Compound; Symmetry; Functional; Result; observed
trigonal SrGe₄O₉; P321; r2SCAN; "theoretical density 4.87 g/cm3; E_coh 5.14 eV atom⁻¹"; -
Y4C5; Pbam; r2SCAN+rVV10; "theoretical density 4.81 g/cm3; E_compound − E_competing phases 3 meV atom⁻¹; E_coh 6.70 eV atom⁻¹; density of states at the Fermi energy 0.35 per eV per atom"; -
monoclinic W₂MoGaSi₅; C2; r2SCAN; "theoretical density 9.13 g/cm3; E_compound − E_competing phases 42 meV atom⁻¹; E_coh 5.59 eV atom⁻¹; density of states at the Fermi energy 0.26 per eV per atom"; -
tetragonal Ru₅Al₇Si; I4mm; r2SCAN; "theoretical density 6.89 g/cm3; E_compound − E_competing phases 41 meV atom⁻¹; E_coh 5.44 eV atom⁻¹; density of states at the Fermi energy 0.17 per eV per atom"; -
orthorhombic silver orthomolybdate; Cmcm; r2SCAN+rVV10; "theoretical density 6.00 g/cm3; E_compound − E_competing phases 28 meV atom⁻¹; E_coh 4.69 eV atom⁻¹"; Ag2MoO4 (cubic, Fd-3m): density 6.18 g/cm³ (298 K)
tetragonal potassium aluminium tetrafluoride; P4/mbm; r2SCAN+rVV10; "theoretical density 3.09 g/cm3; E_compound − E_competing phases -2 meV atom⁻¹; E_coh 5.06 eV atom⁻¹"; -
tetragonal Ca₂Zr₁₀Sb₂N₅; I4̄m2; r2SCAN; "theoretical density 6.04 g/cm3; E_coh 6.08 eV atom⁻¹; density of states at the Fermi energy 0.47 per eV per atom"; -
triclinic NaLiC₂O₄; P1̄; r2SCAN+rVV10; "theoretical density 2.39 g/cm3; E_coh 5.39 eV atom⁻¹"; -
hexagonal B₁₅PN₁₆; P6₃mc; HSE06+D3; "theoretical density 2.17 g/cm3; E_compound − E_competing phases 78 meV atom⁻¹"; -
Nb4C3Sb2; P-3m1; r2SCAN+rVV10; "theoretical density 7.57 g/cm3; E_coh 6.72 eV atom⁻¹; density of states at the Fermi energy 0.412 per eV per atom"; -
Ga2WN4; R-3; r2SCAN+rVV10; "theoretical density 6.61 g/cm3; E_compound − E_competing phases 118 meV atom⁻¹; E_coh 5.32 eV atom⁻¹"; -
monoclinic OsSbSe; P2₁/c; r2SCAN+rVV10; "theoretical density 10.70 g/cm3; E_compound − E_competing phases 99 meV atom⁻¹; E_coh 4.85 eV atom⁻¹"; density 10.89 g/cm³ (arsenopyrite type, 298 K, X-ray density)
tetragonal NbNi₂Si₂; I4/mmm; r2SCAN; "theoretical density 6.94 g/cm3; E_compound − E_competing phases 43 meV atom⁻¹; E_coh 5.61 eV atom⁻¹; density of states at the Fermi energy 0.50 per eV per atom"; -
orthorhombic BaThRu₂Si₂; Pmma; r2SCAN; "theoretical density 7.46 g/cm3; E_compound − E_competing phases 144 meV atom⁻¹; E_coh 5.67 eV atom⁻¹; density of states at the Fermi energy 0.61 per eV per atom"; -
tetragonal Na₄Li₅Mg₆GaSb₈O₃₂; I4̄; r2SCAN; "theoretical density 4.59 g/cm3; E_coh 4.49 eV atom⁻¹"; -
orthorhombic Hf₂ZnN; Cmcm; r2SCAN; "theoretical density 12.13 g/cm3; E_compound − E_competing phases 40 meV atom⁻¹; E_coh 5.89 eV atom⁻¹; density of states at the Fermi energy 0.39 per eV per atom"; -